Q: What does r2SCAN give for Re3AsS3 (R-3)?
A: The shear modulus G is 44.9 GPa and the Young's modulus E is 108 GPa.

Q: What does r2SCAN give for kagome iron monostannide (P6/mmm)?
A: The shear modulus G is 52.4 GPa and the Young's modulus E is 133 GPa.